Crystal	Space group	Case	Method	Remark	Result
hexagonal V4SeS7	P6_3mc	-	r2SCAN+rVV10	-	theoretical density 3.87 g/cc; formation energy with respect to competing phases 34 meV per atom; cohesive energy per atom 4.69 eV/atom
CsCl-type CaTe	-	-	HSE06 hybrid DFT	-	computed minimum direct band gap 0.37 eV
monoclinic KBiHfS4	Cm	-	r2SCAN+rVV10	-	enthalpy of formation -1.3 eV/atom
monoclinic VIr3Ge4	Pm	-	r2SCAN meta-GGA	-	theoretical density 12.09 g/cc; cohesive energy per atom 5.49 eV/atom; N(EF) 0.39 per eV per atom
monoclinic CoRuAs4	C2/m	-	r2SCAN meta-GGA	-	mean atomic volume 16 Å³ per atom
tetragonal CrSbO4	I4_1md	-	r2SCAN meta-GGA	-	theoretical density 6.09 g/cc; cohesive energy per atom 4.85 eV/atom
rhombohedral Fe(OH)3	R-3	-	r2SCAN+rVV10	-	mean atomic volume 8 Å³ per atom
orthorhombic MgRhF7	Imma	-	DFT (PBEsol)	-	bandwidth W of the frontier d states 0.44 eV; maximum hopping amplitude t_max of the frontier d bands 0.063 eV; spread in frontier d-orbital energies εd 0.13 eV
monoclinic RbNaV2O6	C2/c	-	HSE06 hybrid DFT	-	computed bandgap energy 4.8 eV
monoclinic NaSbO2	C2/c	-	r2SCAN meta-GGA	-	computed minimum direct band gap 1.83 eV
SmRhO3	Pnma	-	DFT (PBE)	4f moments left out	magnetic moment per atom 0.0 μB/atom
Ba3GeCl2	Fddd	no spin	HSEsol	-	mean atomic volume 36 Å³ per atom